Computed values

DFT-PBEsol gives triclinic Cd₂MgZn₃O₆ (space group P1) a V/N of 13.1 Å³ per atom.